DFT results

[r2SCAN] Al in Fm-3m, Mn-F pair (Mn on Al's site and F off-centre on a vacant Al site), 108-site supercell, 3.51 Å apart, on lattice sites 4.88 Å apart, sharing 2 host neighbours, F beside 3 Al: change in total relaxation volume on association of the two defects = 0.3 Å3, maximum host-atom displacement = 0.16 Å, Bader charge on Mn = -0.37 e, minimum Mn-Al distance = 2.76 Å, displacement of Mn from the ideal lattice site = 0.02 Å, Bader charge on F = -1.05 e